Q: What does DFT-r2SCAN give for NdPtSb in P6_3mc, #186?
A: The electron occupation of the 5d subshell per neodymium atom is 2.1, the DOS-weighted average of E − EF over occupied Nd 5d states is -3.00 eV, the electron occupation of the 5d subshell per platinum atom is 9.1, the DOS-weighted average of E − EF over occupied Pt 5d states is -3.61 eV, the electron occupation of the 5s subshell per antimony atom is 1.5 and the DOS-weighted average of E − EF over occupied Sb 5s states is -10.39 eV.

Q: What does DFT-r2SCAN give for GeNi4P2Sr in P4/mmm, #123?
A: The bulk modulus K is 105 GPa.

Q: What does DFT-r2SCAN give for NaAuC2 in P4/mmm?
A: The minimum C–C interatomic distance is 1.24 Å, the dNN(Au–C) is 1.98 Å and the dNN(Na–C) is 2.71 Å.

Q: What does r²SCAN+rVV10 give for AgBaNaSe4Sn in I-4, #82?
A: The electron occupation of the 4d subshell per silver atom is 9.8, the occupied Ag 4d band center relative to the valence band maximum is -3.56 eV, the electron occupation of the 5p subshell per barium atom is 6.0, the occupied Ba 5p band center relative to the valence band maximum is -13.29 eV, the electron occupation of the 5s subshell per tin atom is 1.2 and the occupied Sn 5s band center relative to the valence band maximum is -8.48 eV.